| Crystal | Space group | Functional | Band gap of the bands used, in HSE06 with spin-orbit coupling [eV] |
|---|---|---|---|
| Lu$_{3}$CuGeSe$_{7}$ | P6$_{3}$ | r2SCAN's bands fitted to HSE06's (with spin-orbit coupling) | 1.79 |
| MgZnS2 | P-4m2 | r2SCAN's bands fitted to HSE06's (with spin-orbit coupling) | 3.78 |
| Mg3SbN | Pm-3m | r2SCAN's bands fitted to HSE06's (with spin-orbit coupling) | 1.27 |
| InGaSnO5 | P2/m | r2SCAN's bands fitted to HSE06's (with spin-orbit coupling) | 3.26 |
| Rb₂CuTaTe₄ | Fddd, No. 70 | r2SCAN's bands fitted to HSE06's (with spin-orbit coupling) | 1.50 |
| CaCu$_{2}$S$_{2}$ | P$\bar{3}$m1 | r2SCAN's bands fitted to HSE06's (with spin-orbit coupling) | 2.47 |
| Na$_{2}$GeS$_{3}$ | P2$_{1}$/c | r2SCAN's bands fitted to HSE06's (with spin-orbit coupling) | 3.68 |
| HgCd2S3 | Cc | r2SCAN's bands fitted to HSE06's (with spin-orbit coupling) | 1.51 |
| ScNbO$_{2}$(SeO$_{3}$)$_{2}$ | P2$_{1}$/c | r2SCAN's bands fitted to HSE06's (with spin-orbit coupling) | 4.98 |
| CdZn$_{3}$S$_{4}$ | Pmn2$_{1}$ | r2SCAN's bands fitted to HSE06's (with spin-orbit coupling) | 2.94 |
| Sc$_{2}$MoO$_{6}$ | P4$_{2}$/mnm | r2SCAN's bands fitted to HSE06's (with spin-orbit coupling) | 3.07 |
| Zn$_{2}$Si$_{2}$AsP$_{3}$ | C2 | r2SCAN's bands fitted to HSE06's (with spin-orbit coupling) | 1.87 |
| thallium bismuth diselenide | R$\bar{3}$m | r2SCAN's bands fitted to HSE06's (with spin-orbit coupling) | 0.17 |
| Cu$_{2}$MgSiSe$_{3}$S | Cm | r2SCAN's bands fitted to HSE06's (with spin-orbit coupling) | 2.19 |
| Mg2PN3 | Cmc21 | r2SCAN's bands fitted to HSE06's (with spin-orbit coupling) | 5.11 |
| Ba$_{3}$ZnO$_{4}$ | R$\bar{3}$c | r2SCAN's bands fitted to HSE06's (with spin-orbit coupling) | 3.45 |
| sulvanite Cu$_{3}$NbTe$_{4}$ | P$\bar{4}$3m | r2SCAN's bands fitted to HSE06's (with spin-orbit coupling) | 1.41 |
| wurtz-stannite AgCd$_{2}$GaS$_{4}$ | - | r2SCAN's bands fitted to HSE06's (with spin-orbit coupling) | 2.23 |
| AgCuIn10S16 | P-4m2 | r2SCAN's bands fitted to HSE06's (with spin-orbit coupling) | 0.95 |
| CuAlGeSe$_{4}$ | I$\bar{4}$ | r2SCAN's bands fitted to HSE06's (with spin-orbit coupling) | 1.95 |
| In$_{3}$AsSe$_{6}$ | P$\bar{1}$ | r2SCAN's bands fitted to HSE06's (with spin-orbit coupling) | 1.40 |
| Sr$_{3}$TaAs$_{3}$O | Pnma | r2SCAN's bands fitted to HSE06's (with spin-orbit coupling) | 1.83 |
| sulvanite-type copper tantalum selenide | - | r2SCAN's bands fitted to HSE06's (with spin-orbit coupling) | 2.38 |
| BeZnSn$_{2}$As$_{4}$ | I$\bar{4}$ | r2SCAN's bands fitted to HSE06's (with spin-orbit coupling) | 1.10 |
| CdZn$_{2}$O$_{3}$ | Cc | r2SCAN's bands fitted to HSE06's (with spin-orbit coupling) | 1.73 |
| AgGaGe2Se6 | Cc | r2SCAN's bands fitted to HSE06's (with spin-orbit coupling) | 2.16 |
| Zn2TeSe | R3m | r2SCAN's bands fitted to HSE06's (with spin-orbit coupling) | 1.29 |
| RbCu$_{2}$TaTe$_{4}$ | Ama2 | r2SCAN's bands fitted to HSE06's (with spin-orbit coupling) | 1.70 |
| kesterite Cu2ZnGeS4 | I-4 | r2SCAN's bands fitted to HSE06's (with spin-orbit coupling) | 1.91 |
| RbInTe$_{2}$ | I4/mcm | r2SCAN's bands fitted to HSE06's (with spin-orbit coupling) | 1.58 |
| Zn5Se4S | R3m | r2SCAN's bands fitted to HSE06's (with spin-orbit coupling) | 2.42 |
| AgZn$_{2}$BO$_{4}$ | I$\bar{4}$2m | r2SCAN's bands fitted to HSE06's (with spin-orbit coupling) | 2.09 |